DFT results

r2SCAN+D3(BJ) gives C22H14N2 in P21/c (at 2 GPa) a lowest optical phonon at the zone centre (negative if imaginary) of 50.46 cm⁻¹.
SevenNet-l3i5 (machine-learned potential) predicts that rhombohedral Pb<sub>4</sub>N<sub>2</sub>HBr in R-3m has a lowest optical phonon at the zone centre (negative if imaginary) of -139.8 cm⁻¹.
r2SCAN predicts that rhombohedral intermetallic BaLa<sub>2</sub>Fe in R-3m has a lowest optical phonon at the zone centre (negative if imaginary) of -78.66 cm⁻¹.
PET-MAD-S 1.6 (machine-learned potential) gives trigonal indium aluminum tungsten sulfide (InAlWS<sub>6</sub>) in P-31c a lowest optical phonon at the zone centre (negative if imaginary) of -29.16 cm⁻¹.
PET-OMat-S+D3(BJ) (machine-learned potential) predicts that orthorhombic indium aluminum phosphide (In<sub>2</sub>AlP<sub>3</sub>) in Imm2 (at the lattice parameters of In<sub>2</sub>AlAs<sub>3</sub>) has a lowest optical phonon at the zone centre (negative if imaginary) of 71.90 cm⁻¹.
PBEsol predicts that hexagonal intermetallic BaBi in P6<sub>3</sub>/mmc has a lowest optical phonon at the zone centre (negative if imaginary) of -66.91 cm⁻¹.
SevenNet-0 (machine-learned potential) gives ZnHg4Se2Te3 in C2/m a lowest optical phonon at the zone centre (negative if imaginary) of -87.26 cm⁻¹.
PET-OMat-S (machine-learned potential) gives orthorhombic barium palladium germanide (BaPd<sub>3</sub>Ge) in Imma a lowest optical phonon at the zone centre (negative if imaginary) of 54.67 cm⁻¹.
MACE-MPA-0 (machine-learned potential) predicts that orthorhombic cadmium zirconium sulfide (CdZr<sub>3</sub>S) in Cmcm has a lowest optical phonon at the zone centre (negative if imaginary) of 61.61 cm⁻¹.
rVV10 predicts that monoclinic C<sub>30</sub>H<sub>10</sub>F<sub>6</sub>N<sub>2</sub>O<sub>4</sub>S<sub>2</sub> in P2<sub>1</sub>/c (under 4 GPa pressure) (remark: doubtful: the cell isn't fully relaxed) has a lowest optical phonon at the zone centre (negative if imaginary) of 48.93 cm⁻¹.
PET-OMAD-S (machine-learned potential) predicts that rhombohedral indium gold aluminum nitride (In<sub>5</sub>AuAlN<sub>7</sub>) in R3m has a lowest optical phonon at the zone centre (negative if imaginary) of -261.4 cm⁻¹.
PBEsol gives perovskite UKO<sub>3</sub> a lowest optical phonon at the zone centre (negative if imaginary) of 111.0 cm⁻¹.
CHGNet 0.3.0 (machine-learned potential) predicts that monoclinic strontium osmium zinc oxide (Sr<sub>2</sub>OsZnO<sub>6</sub>) in C2/m has a lowest optical phonon at the zone centre (negative if imaginary) of 53.88 cm⁻¹.
LDA gives Sc2N3 in P-3m1 (remark: doubtful: it relaxed to a cell whose proportions differ from the given one's by over 8%) a lowest optical phonon at the zone centre (negative if imaginary) of -208.5 cm⁻¹.
MACE-MPA-0 (machine-learned potential) gives tetragonal intermetallic RhPd<sub>4</sub>Zn<sub>5</sub> in P4/mmm a lowest optical phonon at the zone centre (negative if imaginary) of 58.25 cm⁻¹.
SevenNet-l3i5 (machine-learned potential) gives monoclinic hafnium titanium selenide (HfTi<sub>2</sub>Se<sub>6</sub>) in C2/m a lowest optical phonon at the zone centre (negative if imaginary) of 43.57 cm⁻¹.
PBEsol gives gray selenium (Se) a lowest optical phonon at the zone centre (negative if imaginary) of 126.8 cm⁻¹.
PBEsol predicts that cubic intermetallic RhPtNiGa in F-43m has a lowest optical phonon at the zone centre (negative if imaginary) of 134.5 cm⁻¹.
PET-OMat-S (machine-learned potential) predicts that Na2ZnTiTe4 (sodium zinc titanium telluride) in No. 82 has a lowest optical phonon at the zone centre (negative if imaginary) of 33.62 cm⁻¹.
PET-MAD-S 1.6 (machine-learned potential) gives monoclinic scandium tantalum carbide (Sc<sub>2</sub>TaC<sub>2</sub>) in C2/c a lowest optical phonon at the zone centre (negative if imaginary) of 135.1 cm⁻¹.
PET-OMAD-S+D3(BJ) (machine-learned potential) predicts that monoclinic C<sub>4</sub>H<sub>4</sub>N<sub>8</sub>O<sub>2</sub> in P2<sub>1</sub>/c (under 1.5 GPa pressure) has a lowest optical phonon at the zone centre (negative if imaginary) of 58.20 cm⁻¹.
PBEsol predicts that tetragonal HfSiSe in P4/nmm ((100) biaxial strain, ε = -1%) has a lowest optical phonon at the zone centre (negative if imaginary) of 96.56 cm⁻¹.
PET-OMat-S (machine-learned potential) gives trigonal intermetallic SnAg<sub>3</sub>Au<sub>3</sub>In<sub>5</sub> in P3m1 a lowest optical phonon at the zone centre (negative if imaginary) of 14.25 cm⁻¹.
PBEsol predicts that hexagonal iridium gallium germanide (Ir<sub>3</sub>GaGe<sub>2</sub>) in P6/mmm has a lowest optical phonon at the zone centre (negative if imaginary) of -129.6 cm⁻¹.